Simulation summary

DFT (r2SCAN) predicts that an O atom (bonded to 1 In, 1 Ga and 1 Zn; 3.60 Å from the defect) at interstitial H (charge -1; as a hydroxyl; nearest metals In at 2.7 Å, In at 2.9 Å, Ga at 3.1 Å, Ga at 3.2 Å and In at 3.2 Å) in amorphous In-Ga-Zn-O (In:Ga:Zn = 1:2:1) (remark: such values missed their lab check; a learned potential made the glass; metals trap two of the electrons, and in HSE06 such forms are almost never as stable as charge +1; includes a lasting rearrangement of the glass) has a C_Q(¹⁷O) of 5.41 MHz and an asymmetry parameter of the nuclear quadrupole interaction of 0.16.
DFT (r2SCAN) gives an O atom (bonded to 2 Ga and 1 Zn; 3.07 Å from the defect) at an O vacancy (charge 0; the missing O was bonded to 2 Ga and 1 Zn; nearest metals Ga at 1.6 Å, Ga at 1.7 Å, Zn at 2.6 Å, Ga at 3.0 Å and Ga at 3.3 Å) in a-GaZnO (Ga:Zn = 5:1) (remark: not checked against measurements; a learned potential made the glass; with the core hole its sign may differ) an initial-state oxygen 1s core-electron binding energy minus its mean value in the film without defects of 0.45 eV and an initial-state ΔBE(O 1s) vs. the same atom without the defect of 0.35 eV.
hybrid DFT (HSE06) predicts that iron on the titanium site in rhombohedral BaTiO₃ (R3m) (remark: less sure for a partly filled d or f shell; the host's gap is unsure; this method missed its lab check) has a charge-state transition level (-/+) referenced to the VBM of 0.88 eV, a charge-state transition level (-/+) under the CBM of 3.28 eV, a charge-state transition level (2-/-) referenced to the VBM of 2.80 eV and a charge-state transition level (2-/-) under the CBM of 1.35 eV.
PBEsol ΔSCF on r2SCAN geometries gives an interstitial hydrogen atom next to hafnium on the zirconium site in monoclinic ZrO₂ (charge +1, atom: Hf with 7 O at 2.07 to 2.18 Å and 1 H at 2.35 Å, part of the defect) (remark: such values missed their lab check, which had only other elements; the frozen core may make Hf's shifts 10 to 20% too large) a ΔEB(Hf 4f) relative to Hf_Zr (q = 0) of 0.29 eV.
DFT (r2SCAN) gives solute Sc atoms in HfN (Fm3̄m) (chemical-potential range limited by precipitation of the pure elements or by vacancies forming spontaneously, without other compounds as competing phases) (remark: this method missed its lab check) an activation energy for Hf-vacancy-mediated diffusion at equilibrium under Hf-rich conditions, referenced to the most stable site of 5.60 eV and a N-rich equilibrium activation enthalpy of diffusion via V_Hf, with its most stable site as the zero of energy of 4.71 eV.
harmonic transition-state theory on optB88-vdW//rev-vdW-DF2 gives the reaction Cu(hfac)2* + H* → Cu(hfac)* + Hhfac* on Al/Cu-terminated θ-CuAl2(101) (Hhfac: hexafluoroacetylacetone (enol), hfac: hexafluoroacetylacetonate) (remark: the same calculation in rev-vdW-DF2 missed its lab check on barriers; a bond is so stretched that an adsorbate may be little more than its pieces; the barrier may be far too high, as the path may not begin at the reactant's lowest pose; only an estimate, as no saddle converged) a log10 k_fwd (s⁻¹ per site, unit coverages) at 200 °C of -0.9, a log10 k_fwd (s⁻¹ per site, unit coverages) at 300 °C of 1.7 and a log10 k_fwd (s⁻¹ per site, unit coverages) at 400 °C of 3.5.
DD-PBE0 on HSE06 geometries gives Ga on As's site next to Zn on Ga's site in zinc-blende GaAs (F-43m) (charge 0, spin 1/2, about Cs symmetry, nucleus: As with 4 Ga at 2.45 to 2.46 Å, 4.02 Å from the atom with the most spin, mean of 2 alike) (remark: probably depends on the cell's size) a site spin magnetisation (Voronoi-cell integration) of 0.059 electrons.
harmonic transition-state theory on RPBE//rev-vdW-DF2 predicts that the reaction Zr(MeCp)2* → Zr(cyclo[C(CH2)CHCHCHCH])(MeCp)* + H* on Si-terminated ZrSi2(021) (axes c < a < b) has a log10 k_fwd (s⁻¹) at 200 °C of -2.3, a log10 k_fwd (s⁻¹) at 300 °C of 0.1, a log10 k_fwd (s⁻¹) at 400 °C of 1.9 and a log₁₀(k_−1/s⁻¹), reverse step, per site with θ = 1 for each reacting adsorbate, T = 300 °C of -0.5.
HSE06 ΔSCF on r2SCAN geometries predicts that a Ga atom (with a share of the trapped electrons; neighbours O at 1.84, 1.90 and 1.91 Å; nearest metal Ga at 2.47 Å; 1.73 Å from the defect) at an O vacancy (charge 0; the missing O was bonded to 3 Ga; nearest metals Ga at 1.4 Å, Ga at 1.7 Å, Ga at 2.1 Å, Ga at 3.1 Å and Ga at 3.6 Å) in a-InGaO (In:Ga = 1:5) (remark: not checked against measurements; a learned potential made the glass) has a Ga 2p core-level binding energy shift relative to the Ga average in the defect-free film of -0.48 eV.
DFT (r2SCAN) gives rhodium on the silicon site in 4H-SiC (4H structure, charge state +1, at the silicon site coordinated by 4 carbon atoms at 1.89 to 1.90 Å) (remark: such values missed their lab check) an initial-state ΔEB(C 1s), defective minus perfect crystal, for a single atom 2.0 Å from the defect centre (lower signed value of 2 site types there) of 1.25 eV, an initial-state C 1s core-level binding energy shift relative to the pristine crystal, averaged over 3 atoms at 2.0 Å from the defect center (higher value of 2 inequivalent site types at that distance) of 1.34 eV, an initial-state C 1s BE shift vs. pristine bulk (one atom, 3.6 Å from defect center) of 0.39 eV and a C 1s ΔBE (initial state, defective minus perfect crystal, 2-atom average at 4.7 Å from the defect center) of 0.41 eV.
DD-r2SCAN gives titanium on the boron site in c-BN (spin magnetic moments of 1 and 2 μB in charge states 0 and -1, respectively) (remark: such barriers missed their lab check, and real ones can be far lower) a classical electron trapping barrier from configuration-coordinate potential energy curves, defect charge 0 before capture of 0.10 eV and a Marcus activation energy for electron capture by the defect in charge state 0 of 0.10 eV.
PBEsol ΔSCF on r2SCAN+rVV10 geometries gives a Cl atom (bonded to 3 Co of the surface; one of 4 alike) of reacted GeCl4 (split into Ge (on Co) and 4 × Cl (on Co)) on bare (0001)-oriented cobalt surface (coverage 1.19 × 10¹⁴ cm⁻²) (remark: not checked against measurements; other products may be lower) a Cl 2p3/2 BE shift (after adding the work function of the surface without adsorbates, reference: Cl attached to Ge in GeCl₄ vapor) of -2.74 eV.
DFT (r2SCAN) predicts that W on Ga's site near the interface of amorphous Al2O3 on β-Ga2O3(-201) (at a depth of 2.3 Å inside the β-Ga₂O₃, measured from interface 1) (remark: one site in one model; one charge is only metastable) has an E(+1/0) − EV(β-Ga₂O₃) of 3.28 eV.
rev-vdW-DF2//r2SCAN+rVV10 predicts that the ligand transfer O* + CF4 → O-CF3* + F*, which hands F to a top Si atom (originally bonded to 4 O) on amorphous SiO₂ presenting 1.4 free OH per nm² (1.45 nm² slab cell) (remark: not checked against measurements; a lower path may exist; one patch of a glass that a learned potential made; the site is in a strained three-membered ring; the surface is metastable, as it has a lower form) has a forward activation barrier starting from the adsorbed reactant of 2.93 eV, an ETS − E_separated reactants of 2.72 eV, a reverse barrier of 3.67 eV and an overall activation barrier (maximum energy increase from any state to a subsequent one) of 2.93 eV.
HSE06 on r2SCAN geometries predicts that an O atom (bonded to 2 In, 1 Ga and 1 Zn; 2.54 Å from the defect) at an O vacancy (charge 0; the missing O was bonded to 1 In and 2 Ga; nearest metals In at 1.6 Å, Ga at 1.7 Å, Ga at 2.2 Å, Zn at 3.4 Å and Zn at 3.5 Å) in amorphous In-Ga-Zn-O (In:Ga:Zn = 2:1:1) (remark: such values missed their lab check; a learned potential made the glass) has a C_Q(¹⁷O) of 2.49 MHz.
harmonic transition-state theory on rev-vdW-DF2 gives the surface reaction Si₃H₈* → SiH₃SiHSiH₃* + H* on the (110) face of CsCl-type RuSi with mixed Ru–Si termination and 3.1 preadsorbed PF₃ per nm² (slab cell with a surface area of 0.97 nm²) (remark: this method missed its lab check on clean surfaces' barriers) a log10 of the unblocked reaction probability per gas-surface encounter at 300 °C (no blocking by the layer) of 0.0.
DD-PBE0 on HSE06 geometries gives an interstitial platinum atom in alpha-Al₂O₃ (charge -1, spin 1/2, about C1 symmetry, nucleus: Al with 4 O at 1.77 to 2.00 Å, 2.29 Å from the atom with the most spin) (remark: this charge is never the stable one; the isotropic part lacks core polarization) an isotropic hyperfine parameter a for ²⁷Al of 131 MHz and a ²⁷Al anisotropic hyperfine constant b (A∥ = a + 2b) of 6.33 MHz.
DD-r2SCAN gives a vacancy of N next to interstitial H in beta-Si3N4 (P63/m) (on the N site with 3 Si neighbours at a mean 1.74 Å, net spin 0 μB at charge -2 and 1 μB at charge -3) a ΔQ in the one-dimensional configuration coordinate diagram (-2/-3) of 1.82 amu^½ Å and a maximum atomic displacement between charge states -2 and -3 of 0.17 Å.
r2SCAN+rVV10 gives zinc blende ZnS with Mg on 25% of the cation sites (stress-free, one quasi-random Zn36Mg12S48 cell) a unit-cell volume per cation site of 40.21 Å3.
optB88-vdW on rev-vdW-DF2 geometries gives an ordered monolayer of the phosphonic acid C6H7O3P (R-PO(OH)2 → RPO3* + H2, R = phenyl) on bare (110)-oriented tantalum surface (surface density 4.35 molecules per nm², 2 in each cell) (remark: this kind of calculation missed its lab check; such changes were mostly too negative; noisy by about 0.05 eV) a work function shift relative to the uncoated surface of -2.20 eV.
rev-vdW-DF2 predicts that CCHC(CC)CC adsorbed on Al/Ru-terminated RuAl(110) (remark: this method missed its lab check) has an E_f (vs. CH₄(g), H₂(g)) of 9.90 eV.
harmonic transition-state theory on RPBE//rev-vdW-DF2 gives Al(CH₃O)I* → Al(CH₃O)* + I* on the Al-terminated D0₂₃ ZrAl₃(110) surface a log10 k_fwd (s⁻¹) at 200 °C of 7.1, a log10 k_fwd (s⁻¹) at 300 °C of 8.0, a log10 k_fwd (s⁻¹) at 400 °C of 8.7 and a log₁₀(k_−1/s⁻¹), reverse step, per site with θ = 1 for each reacting adsorbate, T = 300 °C of 11.3.
r2SCAN+rVV10 predicts that O-deficient, Y-doped monoclinic Hf₀.₂₅Zr₀.₇₅O₂ (P21/c), 6.25% of cation sites holding Y and 1.56% of O sites empty for charge neutrality (relaxed lattice parameters and positions (zero stress), one Zr₂₃Hf₇Y₂O₆₃ SQS, no configurational averaging) (remark: not checked against measurements) has an orientationally averaged ε∞ of 4.71.
PBEsol ΔSCF on r2SCAN+rVV10 geometries gives a Cl atom (in Cl5Si2; bonded to Si, and to Hf of the surface) of reacted Si2Cl6 (split into Cl5FSi2 (with F from the slab, on Hf) and Cl (on Hf)) on a-HfO₂ with F coverage of 6.7 nm⁻² (coverage 0.84 × 10¹⁴ cm⁻²) (remark: its lab check passed, but had no case like this; one small patch, and a learned potential made the glass; the surface is metastable, as it has a lower form; other products may be lower) a Cl 2p3/2 binding energy (referenced to the vacuum level of the adsorbate-free surface, calibrated to one measured line) of 206.38 eV.